Computed values

crystal, system, functional, remark, result
near-interface Ge vacancy in GeO2/Ge(001), "8.4 Å on the Ge side of interface 2, site bonded to 4 Ge atoms", DFT-HSE06, one site in one model; one charge is only metastable; not converged with the cell's size; this method missed its lab check, transition level above valence band of Ge (+1/0) -0.34 eV; transition level below conduction band of Ge (+1/0) 1.00 eV; transition level above valence band of amorphous GeO2 (+1/0) 2.86 eV; transition level below conduction band of amorphous GeO2 (+1/0) 2.32 eV; transition level above valence band of Ge (-3/-4) 0.91 eV; transition level below conduction band of Ge (-3/-4) -0.24 eV
H_i in the interfacial region of Al2O3 on Ge(001), "2.2 Å into the amorphous Al2O3 from interface 2, the lower (001) face of Ge against Al2O3, bonded to 1 O at charge +1, bonded to 1 O at charge -1", HISS, "one site in one model; the H stays a proton, with its electrons on the stack's own atoms; the same calculation in HSE06 missed its lab check", transition level above valence band of Ge (+1/-1) 0.80 eV